Calculations on the (110) surface of Na3Bi (Fm-3m) (8.1 Å film) with DFT (LDA) yield a work function of 3.24 eV.
Calculations on the (100) surface of Au2Cu5 (C2/m) (4.4 Å film) with DFT (PBE) yield a work function of 4.84 eV.
Calculations on a two-dimensional crystal of HfSeTe (P3m1) (3 layers) with MS2 (remark: doubtful) yield a work function of 4.97 eV.
With DFT (r2SCAN), we obtain for the (0001) surface of Ag2In3 (P-3m1) (5.8 Å film) (remark: doubtful) a work function of 4.12 eV.